According to r²SCAN, RhZnAl2 (Fm-3m) has a magnetic moment of 0.00 μB per atom.
At the HSE level, In6Sc9NaK2Se18 (Cmcm, no. 63) shows a calculated band gap of 1.08 eV.